First-principles data

RPBE//r2SCAN+rVV10 run on (101̄4) CoCl₂ with one additional CoCl₂ unit, reaction Co(NH3)2* + 2 Cl* → CoCl2(NH3)2(g) at the added Co atom (originally bonded to 4 Cl), 1.49 nm² surface cell (remark: not checked against measurements; another spin state is close in energy; its electronic state is in doubt) finished: E_des of the etch product = -0.05 eV